* reduced-density amorphous InGaZnO4 (ρ = 5.53 g cm⁻³), O atom (bonded to 2 In, 1 Ga and 1 Zn; 3.04 Å from the defect) at interstitial H (charge -1; as H on metal; nearest metals In at 1.8 Å, In at 2.3 Å, Ga at 3.2 Å, Zn at 3.5 Å and Ga at 3.5 Å): LAK on r2SCAN geometries (remark: such values missed their lab check; a learned potential made the glass; usually not the lowest form at this charge; the sign means little, as η is near 1) ¹⁷O quadrupolar coupling constant C_Q -2.18 MHz
* a-Ga2O3, O atom (bonded to 3 Ga; 3.89 Å from the defect) at interstitial H (charge +1; as a hydroxyl; nearest metals Ga at 2.3 Å, Ga at 2.4 Å, Ga at 2.4 Å, Ga at 2.8 Å and Ga at 3.0 Å): HSE06 on r2SCAN geometries (remark: such values missed their lab check; a learned potential made the glass) ¹⁷O quadrupolar coupling constant C_Q 5.02 MHz
* non-crystalline In–Ga–Zn oxide with [In]:[Ga]:[Zn] = 2:1:1, O atom (bonded to 3 In and 1 Ga; 2.74 Å from the defect) at interstitial H (charge -1; as a hydroxyl; nearest metals Zn at 2.3 Å, In at 2.6 Å, In at 2.7 Å, In at 3.0 Å and In at 3.0 Å): r2SCAN meta-GGA (remark: such values missed their lab check; a learned potential made the glass; it may ionize in a larger cell; metals trap two of the electrons, and in HSE06 such forms are almost never as stable as charge +1) ¹⁷O quadrupolar coupling constant C_Q 1.27 MHz, ηQ 0.22
* amorphous In-Ga-Zn oxide (In:Ga:Zn = 10:1:1), O atom (neighbours In at 2.15 Å (which has 6 O), In at 2.22 Å (6 O), In at 2.26 Å (6 O), In at 2.34 Å (5 O); 3.87 Å from the defect) at an O vacancy (charge +2; the missing O was bonded to 3 In and 1 Zn; nearest metals In at 2.5 Å, In at 2.5 Å, In at 2.6 Å, Zn at 2.7 Å and In at 3.3 Å): HSE06 on r2SCAN geometries (remark: such values missed their lab check; a learned potential made the glass) ¹⁷O quadrupolar coupling constant C_Q -1.41 MHz, ηQ 0.77
* non-crystalline In–Ga–Zn oxide with [In]:[Ga]:[Zn] = 5:1:3, O atom (of a hydroxyl; neighbours Zn at 2.00 Å (which has 3 O), Zn at 2.11 Å (4 O), Zn at 2.16 Å (5 O); H at 0.991 Å; 0.99 Å from the defect) at interstitial H (charge -1; as a hydroxyl; nearest metals Zn at 2.3 Å, Zn at 2.6 Å, Zn at 2.6 Å, In at 2.7 Å and Ga at 3.0 Å): LAK on r2SCAN geometries (remark: such values missed their lab check; a learned potential made the glass; it may ionize in a larger cell; metals trap two of the electrons, and in HSE06 such forms are almost never as stable as charge +1) ¹⁷O quadrupolar coupling constant C_Q -4.96 MHz, ηQ 0.28
* non-crystalline In–Ga–Zn oxide with [In]:[Ga]:[Zn] = 1:4:1, O atom (bonded to 2 Ga and 1 Zn; 2.92 Å from the defect) at an O vacancy (charge 0; the missing O was bonded to 1 In and 2 Ga; nearest metals Ga at 1.3 Å, Ga at 1.7 Å, In at 2.5 Å, Ga at 3.1 Å and Ga at 3.4 Å): HSE06 on r2SCAN geometries (remark: such values missed their lab check; a learned potential made the glass; the sign means little, as η is near 1) ¹⁷O quadrupolar coupling constant C_Q 4.68 MHz
* amorphous In-Ga oxide (In:Ga = 1:2), O atom (bonded to 3 In and 1 Ga at 1.97 to 2.41 Å), defect-free, quenched sample 1: r2SCAN meta-GGA (remark: such values missed their lab check; a learned potential made the glass) ¹⁷O quadrupolar coupling constant C_Q 1.29 MHz, ηQ 0.47
* non-crystalline In–Ga–Zn oxide with [In]:[Ga]:[Zn] = 2:2:1, O atom (bonded to 2 In, 1 Ga and 1 Zn; 2.36 Å from the defect) at interstitial H (charge +1; as a hydroxyl; nearest metals Zn at 2.3 Å, In at 2.5 Å, Zn at 2.6 Å, In at 2.6 Å and In at 2.8 Å): HSE06 on r2SCAN geometries (remark: such values missed their lab check; a learned potential made the glass) ¹⁷O quadrupolar coupling constant C_Q 1.46 MHz
* amorphous Ga-Zn-O with Ga:Zn = 1:2, O atom (bonded to 1 Ga and 2 Zn at 1.80 to 1.96 Å), quenched sample no. 2, free of defects: LAK on r2SCAN geometries (remark: such values missed their lab check; a learned potential made the glass) ¹⁷O quadrupolar coupling constant C_Q 5.33 MHz
* non-crystalline In–Ga–Zn oxide with [In]:[Ga]:[Zn] = 2:1:2, O atom (bonded to 3 In and 1 Ga; 3.77 Å from the defect) at an O vacancy holding two H (charge +2; as one H on metal and a hydroxyl; the missing O was bonded to 3 In and 1 Ga; nearest metals Ga at 1.8 Å, In at 2.3 Å, In at 2.5 Å, In at 2.5 Å and Ga at 3.6 Å): r2SCAN meta-GGA (remark: such values missed their lab check; a learned potential made the glass; the sign means little, as η is near 1) ¹⁷O quadrupolar coupling constant C_Q -2.43 MHz, ηQ 0.94
* amorphous In-Ga-Zn oxide (In:Ga:Zn = 1:1:4), O atom (bonded to 4 Zn; 3.51 Å from the defect) at interstitial H (charge -1; as H on metal; nearest metals Zn at 1.7 Å, Zn at 1.7 Å, In at 2.8 Å, Ga at 3.0 Å and Zn at 3.4 Å): HSE06 on r2SCAN geometries (remark: such values missed their lab check; a learned potential made the glass; usually not the lowest form at this charge; the sign means little, as η is near 1) ¹⁷O quadrupolar coupling constant C_Q 1.29 MHz
* amorphous In-Zn-O with In:Zn = 5:1, O atom (bonded to 3 In and 1 Zn; 3.47 Å from the defect) at interstitial H (charge +1; as a hydroxyl; nearest metals Zn at 2.6 Å, In at 2.7 Å, Zn at 2.8 Å, In at 2.9 Å and In at 3.2 Å): r2SCAN meta-GGA (remark: such values missed their lab check; a learned potential made the glass) ¹⁷O quadrupolar coupling constant C_Q -1.09 MHz, ηQ 0.49